compound  symmetry  case  theory  remark  result
GaMnPt  #194  point defect Ti(Mn), 25% Ti  r2SCAN  doubtful  DOS within ~0.4 eV of EF 0.433 states/eV per atom; spin polarisation in the vicinity of the Fermi level -15.89 %; net spin magnetisation per cell 10.95 μ_B; max. atomic spin moment ms 3.995 μ_B
Li2Sn5  #127  point defect In(Li), 1 in 8  PBE  doubtful  DOS within ~0.4 eV of EF 0.378 states/eV per atom
Fe5Ni3Pt2  #123  -  WC  -  DOS within ~0.4 eV of EF 0.788 states/eV per atom; spin polarisation in the vicinity of the Fermi level -48.49 %; max. atomic spin moment ms 2.782 μ_B
GeSeSn2Te5  -  2D form  PBE  -  DOS within ~0.4 eV of EF 0.529 states/eV per atom; alloy formation energy referenced to the corresponding Sn2GeSe6 and Sn2GeTe6 sheets 16.28 meV per atom
rock-salt TiN  Fm-3m  Bi substituting for Ti, 1 in 16  PBEsol  -  DOS within ~0.4 eV of EF 0.379 states/eV per atom
B2Mo3  #127  neutral point defect B(i), 30-atom cell  r²SCAN+D3(BJ)  -  DOS within ~0.4 eV of EF 0.486 states/eV per atom
As2Sc2Se2Zr  #47  point defect Sn(Sc) (next to 4 As and 2 Se), under +4.5% of biaxial strain in the (010) plane ({001} on the underlying tetragonal axes), 12.5% Sn  PBEsol  -  DOS within ~0.4 eV of EF 0.459 states/eV per atom
ordered InP0.5Sb0.5  #156  neutral point defect P(In) (next to 1 P and 3 Sb), 36-atom cell  r2SCAN  -  DOS within ~0.4 eV of EF 0.091 states/eV per atom
Al3CuIn2O8  #1  point defect Sn(In) (site 2 of 2), 1 in 4  PBE  -  DOS within ~0.4 eV of EF 0.051 states/eV per atom
TaMoS3Se  P3m1  As substituting for S (site 2 of 3), 16.7% As  LDA (VWN)  doubtful  DOS within ~0.4 eV of EF 0.542 states/eV per atom
GePt2  #157  neutral point defect v(Pt) (10-fold site), 27-atom cell  LDA  -  DOS within ~0.4 eV of EF 0.250 states/eV per atom
Bi2MgSn  #160  -  SCAN  -  DOS within ~0.4 eV of EF 0.249 states/eV per atom
HfMoC  P3m1  -  WC  -  DOS within ~0.4 eV of EF 0.608 states/eV per atom
C4NbTa4V  #12  point defect Zr(Ta) (site 1 of 2), 25% Zr  PBE  -  DOS within ~0.4 eV of EF 0.314 states/eV per atom
LaNi2Si2  #69  -  LAK  doubtful  DOS within ~0.4 eV of EF 0.671 states/eV per atom
RuSiW  #157  neutral point defect v(Si) (9-fold site), 27-atom cell  BLYP  doubtful: the average over energy may be far from the value at the Fermi level itself, and can even change the other way  DOS within ~0.4 eV of EF 0.853 states/eV per atom
MoN2Ti  #156  -  LDA (VWN)  -  DOS within ~0.4 eV of EF 0.508 states/eV per atom; max. atomic spin moment ms 0.000 μ_B
Al10MnTa  #149  neutral point defect v(Al) (site 4 of 5), 36-atom cell  PBEsol  -  DOS within ~0.4 eV of EF 0.367 states/eV per atom
InLi4Na2Sb  #166  neutral point defect v(Na), 32-atom cell  PBEsol  -  DOS within ~0.4 eV of EF 0.339 states/eV per atom
Rh  Fm-3m  neutral H interstitial, 27-atom cell  PBE  -  DOS within ~0.4 eV of EF 1.307 states/eV per atom
AgAl5Ta2  #123  point defect Hg(Al) (next to 2 Ag, 6 Al and 4 Ta), 1 in 20  SCAN  -  DOS within ~0.4 eV of EF 0.538 states/eV per atom
tungsten hemiboride  #140  point defect C(B), 25% C  LDA  -  DOS within ~0.4 eV of EF 0.563 states/eV per atom
B1 tantalum monocarbide  -  substitutional vanadium impurity at the tantalum site, 1 in 16  PBEsol  -  DOS within ~0.4 eV of EF 0.334 states/eV per atom
Au9Cd3Pb2Sn  #146  -  PBEsol  -  DOS within ~0.4 eV of EF 0.304 states/eV per atom
NbW3  #123  neutral point defect v(Nb), 32-atom cell  PBE  -  DOS within ~0.4 eV of EF 0.556 states/eV per atom
ordered Hf0.25Zr0.25Ti0.5N  #119  neutral point defect v(N) (next to 2 Hf, 3 Ti and 1 Zr), 32-atom cell  PBE  -  DOS within ~0.4 eV of EF 0.428 states/eV per atom
Ni23B6  Fm-3m  -  r2SCAN  doubtful  DOS within ~0.4 eV of EF 0.962 states/eV per atom; spin polarisation in the vicinity of the Fermi level -40.09 %
PbGe  F-43m  -  PBE  -  DOS within ~0.4 eV of EF 0.173 states/eV per atom
AsCoLi  #129  -  LDA  -  DOS within ~0.4 eV of EF 0.686 states/eV per atom
CGeSiSn  #156  point defect As(Sn), 1 in 9  PBEsol  -  DOS within ~0.4 eV of EF 0.141 states/eV per atom
Co4MoNb  #216  -  PBE  -  DOS within ~0.4 eV of EF 1.679 states/eV per atom
GaIn2Te3  #71  -  r2SCAN  -  DOS within ~0.4 eV of EF 0.370 states/eV per atom